{"compound": "O-vacancy defect in amorphous InGaZnO4", "system": "mean value over the sites", "method": "HSE06", "remark": "a learned potential made the glass; not checked against measurements; the RPA puts such levels lower in energy; some of its traps are shallow in r2SCAN, and may ionise in a larger cell", "(+2/0) transition level below the conduction band [eV]": -0.12, "E_CBM − ε(+2/0), with any energy-lowering hop made in each charge state [eV]": -0.24, "E_C − ε(+2/0), both charge states at one site [eV]": 0.02}